VTe2/monolayer WS2 junction / r2SCAN+rVV10 with HSE06 band edges (remark: this method failed a lab check: a barrier's change between two contacts, against spectra) / n-type Schottky barrier: 1.05 eV / p-type Schottky barrier: 1.02 eV
ZrC (100)/monolayer SnS2 junction / r2SCAN+rVV10 with HSE06 band edges (remark: the sheet didn't stay whole; this method failed a lab check: a barrier's change between two contacts, against spectra) / n-type Schottky barrier: 0.206 eV / p-type Schottky barrier: 2.26 eV
Fd-3m LaPt2(110) on Ia-3 La2O3(110) / r2SCAN+rVV10 with HSE06 band edges (remark: this method failed a lab check: a barrier's change between two metals on one substrate) / n-type Schottky barrier: 1.22 eV / p-type Schottky barrier: 3.69 eV
Pnma Ni2Si (100)/Pnma Sb2Se3 (101) interface / r2SCAN+rVV10 with HSE06 band edges (remark: this method failed a lab check: a barrier's change between two metals on one substrate) / n-type Schottky barrier: 0.552 eV / p-type Schottky barrier: 0.789 eV
Fm-3m TiN (100)/Pnnm RuP2 (101) interface / r2SCAN+rVV10 with HSE06 band edges (remark: this method failed a lab check: a barrier's change between two metals on one substrate) / n-type Schottky barrier: 0.0270 eV / p-type Schottky barrier: 1.02 eV
C2/m Sr2Ru3O10 (100)/P4_2/mnm GeO2 (110) interface / r2SCAN+rVV10 with HSE06 band edges (remark: this method failed a lab check: a barrier's change between two metals on one substrate) / n-type Schottky barrier: -0.0804 eV / p-type Schottky barrier: 3.83 eV
Tl (10-10)/monolayer GaSe junction / r2SCAN+rVV10 with HSE06 band edges (remark: this method failed a lab check: a barrier's change between two contacts, against spectra) / n-type Schottky barrier: 0.519 eV / p-type Schottky barrier: 2.47 eV
Fm-3m Au(110) on P-4m2 InGaAs2(100) [zincblende (110)] / r2SCAN+rVV10 with HSE06 band edges (remark: this method failed a lab check: a barrier's change between two metals on one substrate) / n-type Schottky barrier: 0.163 eV / p-type Schottky barrier: 0.396 eV
Fm-3m Ca (110)/Fd-3m CoAl2O4 (110) interface / r2SCAN+rVV10 with HSE06 band edges (remark: this method failed a lab check: a barrier's change between two metals on one substrate) / n-type Schottky barrier: 1.66 eV / p-type Schottky barrier: 3.43 eV
I4/mmm ZrAl3 (101)/R3m InGaZnO4 (11-20) interface / r2SCAN+rVV10 with HSE06 band edges (remark: this method failed a lab check: a barrier's change between two metals on one substrate) / n-type Schottky barrier: -0.0852 eV / p-type Schottky barrier: 3.07 eV
Pm-3m MgAu (100)/Cmce LaOS (111) interface / r2SCAN+rVV10 with HSE06 band edges (remark: this method failed a lab check: a barrier's change between two metals on one substrate) / n-type Schottky barrier: 1.04 eV / p-type Schottky barrier: 1.48 eV
I4/mmm Pt2Si (101)/I-43d Bi4Ge3O12 (110) interface / r2SCAN+rVV10 with HSE06 band edges (remark: this method failed a lab check: a barrier's change between two metals on one substrate) / n-type Schottky barrier: 2.60 eV / p-type Schottky barrier: 1.98 eV